Calculated properties

Calculations on an O atom (bonded to 1 In, 1 Ga and 2 Zn; to 1 In, 1 Ga and 1 Zn without the defect; 2.68 Å from the defect) at an O vacancy (charge 0; the missing O was bonded to 1 In and 2 Ga; nearest metals Ga at 1.1 Å, Ga at 1.7 Å, In at 2.6 Å, In at 3.0 Å and Zn at 3.3 Å) in amorphous multicomponent oxide with In, Ga and Zn cations in a mole ratio of 2:1:1 with r²SCAN (remark: such values missed their lab check; a learned potential made the glass) yield a ¹⁷O NMR quadrupolar coupling parameter C_Q of 2.93 MHz and an electric field gradient asymmetry parameter of 0.43.
With LAK on r2SCAN geometries, we obtain for an O atom (bonded to 1 In and 3 Zn; 3.36 Å from the defect) at an O vacancy holding one H (charge +1; as H on metal; the missing O was bonded to 1 In and 2 Zn; nearest metals Zn at 1.8 Å, In at 2.0 Å, Zn at 2.6 Å, Zn at 3.4 Å and Zn at 3.4 Å) in amorphous In-Ga-Zn oxide (In:Ga:Zn = 2:1:3) (remark: such values missed their lab check; a learned potential made the glass) a ¹⁷O NMR quadrupolar coupling parameter C_Q of 2.58 MHz.